Computed values

Crystal  Space group  Case  experiment  Functional  Electrical resistivity at 300 K [μΩ·cm]
tantalum  #229  +1% uniaxial strain along [001]  unstrained Ta (Im-3m): resistivity 12.4 μΩ cm (bulk)  r2SCAN  14.4